Ni2ZrSn (Fm-3m) | BLYP | ΔEf -0.39 eV per atom
KEuSiS4 (P21) | PBE | ΔEf -1.30 eV per atom
Rb2TeI6 (Fm-3m) | RPBE | ΔEf -0.77 eV per atom
SrCd2Sb2 (P-3m1) | RPBE | ΔEf -0.53 eV per atom
wolframite-type InTaO4 | r²SCAN | ΔEf -2.63 eV per atom
CrOCl (Pmmn) | PBE+U | ΔEf -1.93 eV per atom [measured: formation enthalpy = -566.47 kJ/mol, or -1.957 eV/atom (298 K)]
orthorhombic BaBr2 | PBE+D3 | ΔEf -2.30 eV per atom [measured: formation enthalpy = -757.3 kJ/mol (298 K)]
B2 ScCu | r2SCAN+D4 | ΔEf -0.26 eV per atom
Pb2MnO4 (P-421c) | LAK | ΔEf -1.67 eV per atom
Pb5S2I6 (C2/m) | vdW-DF2 | ΔEf -0.70 eV per atom
Ba2InSbSe5 (Cmc21) | optB88-vdW | ΔEf -1.26 eV per atom
Sn2P2S6 (Pc) | OFR2 | ΔEf -0.37 eV per atom
CaCuP2O7 (P21/c) | PBE+D3 | ΔEf -2.21 eV per atom
Pd2ZrIn (Fm-3m) | PBE0 | ΔEf -0.88 eV per atom
SbF3 (Ama2) | r2SCAN, corrected for spin-orbit coupling | ΔEf -2.47 eV per atom [measured: formation enthalpy = -915.5 kJ/mol, or -2.372 eV/atom (orthorhombic, 298 K)]
Ba3Tb2P4S16 (Pbcn) | SCAN | ΔEf -1.39 eV per atom